Simulation summary

When substitutional Al (Si site) at the (101) twin boundary of NiSi in the MnP structure (solute coverage 0.99 atoms/nm²) is calculated with RPBE (remark: not checked against measurements; a lower structure may exist), the segregation energy relative to the equivalent site in bulk NiSi (negative if bound), most stable site is -0.13 eV.